Simulation summary

Compound; System; Method; Remark; Result
sinoite (Si2N2O); complex formed by O-site F and a missing N atom, charge +1, spin 1/2, about C1 symmetry, nucleus: Si with 1 O at 1.62 Å and 3 N at 1.71 to 1.72 Å, 2.92 Å from the atom with the most spin; PBEsol on HSE06 geometries; this charge is never the stable one; site spin magnetisation (Voronoi-cell integration) 0.009 electrons
Si; Mg on a lattice site, charge 0, spin 1, about C3v symmetry, nucleus: Si with 4 Si at 2.35 to 2.36 Å, 3.69 Å from the atom with the most spin, mean of 6 alike; HSE; -; "site spin magnetisation (Voronoi-cell integration) 0.034 electrons; atomic s spin population ρ_s (PAW sphere) 0.002 electrons; p-orbital spin population in the atom's PAW sphere 0.014 electrons; d contribution to the site's PAW-sphere spin magnetisation 0.001 electrons"